Computed values

* BiSbTe3 (P2/m, No. 10), Y(Sb), chemically ordered alloy: DD-RSH-CAM shortest Y–Te bond length, q = 0 3.09 Å, Δr(Y) from the lattice site, q = 0 0.12 Å
* Mg_2 on NH-terminated TiN(111), NH filling every site of the next N layer, unreacted with the surface: r2SCAN+rVV10 (remark: this method missed its lab check; an idealized termination) energy of the non-flat (heaped or upright) geometry referenced to the flat-lying geometry 1.11 eV
* α-cristobalite SiO2(101) with 4.9 single silanols per nm², band of the O-H stretch of weakly hydrogen-bonded OH bonded to Si (2 modes per cell) at the reacting site after the step O-H* + HfCl4 → O-HfCl3* + HCl, 1.6 nm² cell: rev-vdW-DF2 (remark: the product may have lower forms) d_avg of the bonds involved in the stretching mode 0.974 Å
* zinc-blende ZnS (F-43m), Cr on Zn's site, in its lowest form at each charge: HSE06 (remark: not checked against measurements) one third of the trace of the isotropic elastic dipole tensor, Tr(P)/3, in the -1 charge state with the Fermi energy at the valence-band edge (positive if the defect expands the lattice) 1.7 eV